Calculated properties

With LDA, we obtain for ordered Sr0.5Ca0.5BiBS4 (Cm, #8) (remark: doubtful: it includes the strain energy of another functional's geometry) an energy of mixing ΔE_mix (reference states: SrBiBS4 and CaBiBS4, both in space group C2/m) of 9.943 meV atom⁻¹.